DFT results

1. bare a-HfO2, bis(cyclopentadienyl)ruthenium adsorbed, 1.19 nm² of surface per supercell: transition-state theory on rev-vdW-DF2//r²SCAN+rVV10 (remark: this method missed its lab check on desorption; one patch of a glass that a learned potential made) E_a(molecular desorption, 250 °C) in the Arrhenius rate law 0.85 eV, log10[k_des,mol (s⁻¹)] at 150 °C 6.5, log10[k_des,mol (s⁻¹)] at 250 °C 8.5, log10[k_des,mol (s⁻¹)] at 350 °C 9.8, log10[k_des,mol (s⁻¹)] at 450 °C 10.7